Calculated properties

Within HSE06, a N$_\text{i}$ center in m-HfO$_{2}$ (total magnetization (μB): 1 for q = 0, 0 for q = -1) (remark: such values missed their lab check) is found to have a Franck–Condon shift d$_{FC}$ in charge state 0, from the geometry of charge state -1 of 1.56 eV, a Huang–Rhys S of the final charge state 0 after a vertical transition at the geometry of charge state -1 of 53, an effective vibrational quantum ħΩ at charge 0 along the generalized coordinate Q between charge states 0 and -1 of 25 meV, a Franck–Condon shift d$_{FC}$ in charge state -1, from the geometry of charge state 0 of 1.76 eV, a Huang–Rhys S of the final charge state -1 after a vertical transition at the geometry of charge state 0 of 44 and an effective vibrational quantum ħΩ at charge -1 along the generalized coordinate Q between charge states 0 and -1 of 36 meV.